- ScAlO₃ in R3̄c, no. 167: PBE mh* (harmonic average over directions) 0.922 m₀, highest Γ-point phonon frequency of the simulation cell 729.1 cm⁻¹
- LiCd in Fd-3m, (110) surface, 9.2 Å film: PBE+D3(BJ) (remark: doubtful: it includes the strain energy of another functional's geometry) specific surface energy 1.1 J/m²
- ordered MoS₀.₅SeTe₀.₅ in P3m1, no. 156, Sb substitutional on Te, 1/4 substitution: PBE+D3(BJ) ΔE_sub 0.9 eV
- Zr₃V in Fm3̄m, no. 225: PBE (remark: doubtful: the cell and its end members may not have kept one structure) ΔE_mix vs. Im3̄m V and Im3̄m Zr 107.7 meV atom⁻¹
- ordered Hf₀.₂₅Zr₀.₂₅Ti₀.₅O₂ in I4̄, no. 82: r2SCAN computed band gap Eg 3.6 eV
- monoclinic InSe in C2/m, no. 12, 2D sheet, 3-layer slab: r2SCAN+rVV10 computed lowest direct band-gap energy E_dir 1.871 eV [measured: bulk InSe (layered): smallest direct gap = 1.42 eV (optical)]
- TiPdSi2 in P21/m, (010) surface, 3.5 Å film: LDA (remark: doubtful: it includes the strain energy of another functional's geometry) specific surface energy 1.8 J/m²
- GeSb₂Se₂Te₂ in R3m, no. 160, neutral H at an interstitial site, 28 atoms per supercell, pure elements as reference: PET-OMat-S (machine-learned potential) (remark: doubtful: it includes the strain energy of another functional's geometry) formation energy E_f 0.4 eV